Relaxed structures from a DFT study of gaseous Sb(NHMe)3; name: tris(methylamido)antimony

They can include metastable forms and fragments. An ion may have rearranged or come apart. Learned potentials proposed many of the starting structures.

The neutral form of Sb(NHMe)3 (3 C, 12 H, 3 N and 1 Sb atoms, singlet), relaxed in ωB97X-D3(BJ):
19
pbc="F F F"
Sb 0.307 1.21 0.301
C -0.546 -1.553 1.216
N -0.364 -0.164 1.608
H 0.39 -2.145 1.222
H -0.957 -1.581 0.195
H -1.271 -2.059 1.876
H -0.016 -0.055 2.55
C -2.536 1.118 -0.623
N -1.173 0.766 -1.005
H -3.261 0.638 -1.302
H -2.749 2.205 -0.618
H -2.733 0.733 0.39
H -0.944 1.093 -1.936
C 2.977 0.072 -0.507
N 1.58 0.207 -0.89
H 3.607 -0.161 -1.382
H 3.34 1.03 -0.099
H 3.165 -0.704 0.261
H 1.185 -0.65 -1.258

The cation of Sb(NHMe)3 (3 C, 12 H, 3 N and 1 Sb atoms, charge +1, doublet), relaxed in ωB97X-D3(BJ):
19
pbc="F F F"
Sb 0.604 0.699 1.189
C -1.133 -1.754 0.728
N -0.883 -0.541 1.507
H -0.389 -2.548 0.91
H -1.131 -1.517 -0.348
H -2.128 -2.155 0.971
H -1.214 -0.583 2.46
C -2.006 1.549 -0.691
N -0.589 1.585 -0.522
H -2.261 1.119 -1.678
H -2.399 2.586 -0.703
H -2.471 0.974 0.12
H -0.097 2.057 -1.285
C 3.019 -0.046 -0.455
N 1.649 -0.376 -0.06
H 3.09 0.222 -1.521
H 3.38 0.814 0.132
H 3.7 -0.888 -0.258
H 1.259 -1.198 -0.495

The anion of Sb(NHMe)3 (3 C, 12 H, 3 N and 1 Sb atoms, charge -1, doublet), relaxed in ωB97X-D3(BJ):
19
pbc="F F F"
Sb 0.128 1.071 0.047
C -0.256 -0.979 2.386
N -0.6 0.374 1.984
H 0.839 -1.17 2.478
H -0.629 -1.686 1.627
H -0.716 -1.263 3.357
H -0.198 1.028 2.651
C -2.402 -0.549 -0.384
N -0.982 -0.528 -0.686
H -2.873 -1.492 -0.73
H -2.979 0.293 -0.832
H -2.543 -0.48 0.705
H -0.833 -0.499 -1.688
C 2.54 1.277 -1.849
N 1.311 0.517 -1.735
H 3.063 1.103 -2.813
H 2.308 2.359 -1.813
H 3.284 1.096 -1.039
H 1.536 -0.473 -1.668
